DFT results

Crystal & Space group & System & Theory & Remark & Result & observed \\
\hline
K4Lu6CdO12 & P2/m & - & HSE06 & - & net moment 0.0 μB per atom & - \\
monoclinic Cu2 Na2 S4 Zr1 & C2/m & - & r2SCAN+rVV10 & - & density 3.98 g/cm³; cohesive energy 4.43 eV/atom & - \\
KBS2 & C2/c & - & r2SCAN+rVV10 & - & net moment 0.0 μB per atom & - \\
Mn3FeO7(OH) & Cm & - & r²SCAN & - & volume 9 Å³ per atom & - \\
LaCuZnP2 & P3m1 & - & r2SCAN+rVV10 & - & energy of formation -0.9 eV per atom & - \\
orthorhombic Bi1 Ca2 F7 & Fmm2 & - & HSE06 & - & calculated least direct gap 7.02 eV; density 5.11 g/cm³ & - \\
monoclinic Ba3 Br3 P1 & P2$_{1}$/m & - & r²SCAN & - & net moment 0.0 μB per atom & - \\
rhombohedral B6 Re2 Ta1 & R$\bar{3}$m & ISPIN = 1 & r²SCAN & - & shear modulus 265 GPa; Young's modulus 627 GPa & - \\
PdTlPb2 & P4/mmm & - & r²SCAN & - & energy of formation -0.1 eV per atom & - \\
rhombohedral Cs1 La1 Te2 & R$\bar{3}$m & - & r²SCAN & - & calculated least direct gap 2.43 eV & - \\
cubic Co2 Mn1 Sc1 & Fm$\bar{3}$m & - & PBE & - & lead of parallel spins with both orders on one structure 85.9 meV per magnetic atom; change of the lead of parallel spins for each 1% more volume -1.37 meV per magnetic atom; excess volume of parallel spins over the opposed order -0.85 %; size of the moments with parallel spins over that in the opposed order 1.08 & - \\
orthorhombic Ag1 Na1 Se2 Sn1 & Pmn2$_{1}$ & - & r²SCAN & - & electronic permittivity by r2SCAN 16.65 & - \\
monoclinic La2 Os2 Zn1 & C2/c & - & r²SCAN & - & volume 22 Å³ per atom & - \\
hexagonal Br3 Rb1 Sc1 & P6$_{3}$/mmc & - & HSE06 & - & calculated band gap 0.0 eV & - \\
Y3SiTe6 & P2/m & - & HSE06 & - & calculated least direct gap 1.32 eV & - \\
tetragonal Cs1 F8 Re1 & P4/nmm & - & r²SCAN & - & energy of formation -2.5 eV per atom & - \\
rhombohedral F6 Nb1 Rb1 & R$\bar{3}$ & - & r²SCAN & - & volume 16 Å³ per atom & - \\
PdH & F-43m & - & r²SCAN & - & net moment 0.0 μB per atom & - \\
tetragonal Br2 Cl1 Cu1 K1 & I4/mcm & - & r2SCAN+rVV10 & the magnetic order is undecided & net moment 0.0 μB per atom & - \\
Pu2RuSi3 & Fmmm & - & r²SCAN & - & net moment 0.0 μB per atom & - \\
rhombohedral Li4 Pb1 S3 & R$\bar{3}$m & - & r²SCAN & - & density 3.73 g/cm³; energy above competing phases 19 meV/atom; cohesive energy 3.52 eV/atom & - \\
monoclinic B2 F4 & P2$_{1}$/c & - & optB86b-vdW & - & lattice energy 59.0 kJ/mol & - \\
cubic Ag4 Hf3 Sn4 & P$\bar{4}$3m & - & r²SCAN & - & density 9.15 g/cm³; cohesive energy 3.97 eV/atom; states at Fermi level 0.055 per eV per atom & - \\
hexagonal As1 Ca1 K1 & P$\bar{6}$m2 & - & r²SCAN & - & density 2.34 g/cm³; cohesive energy 2.71 eV/atom & - \\
orthorhombic Ce1 Nb2 O6 & Cmmm & - & r2SCAN+U & the magnetic order is undecided & largest atomic moment 0.94 μB; magnetisation 0.00 T; size of the spin polarisation at Fermi level 0.0 %; lead of parallel spins over the best other order -3 meV per magnetic atom & - \\
tetragonal Cu1 Hg1 Rb1 Te2 & I$\bar{4}$m2 & - & HSEsol & - & volume 30 Å³ per atom & - \\
FeClF2 & C2221 & - & a study of an altermagnet's splitting in HSE06 (with r2SCAN+U's k-mesh correction) & - & mean altermagnetic splitting in HSE06 0.034 eV & - \\
MgRhSi & Pnma & - & r²SCAN & - & density 5.61 g/cm³; cohesive energy 4.69 eV/atom; states at Fermi level 0.37 per eV per atom & - \\
tetragonal CsN$_{3}$ & I4/mcm & - & HSE06 & - & calculated least direct gap 5.51 eV; density 3.21 g/cm³ & density 3.5 g/cm³ (approximate) \\
tetragonal As2 Np1 & P4/nmm & - & PBE & - & net moment 0.0 μB per atom & - \\
CoCO3 & R-3c & - & PBEsol+DMFT at 600 K & - & magnetic ions' share of the states at the poorer edge of the gap by DMFT, taken as 0 if there is no gap or a wide band sets it 14 %; mean lasting moment of the Co atoms by DMFT 2.9 μB & - \\
monoclinic Cu2 F12 Sr5 & C2/m & - & HSE06 & - & calculated least direct gap 3.21 eV & - \\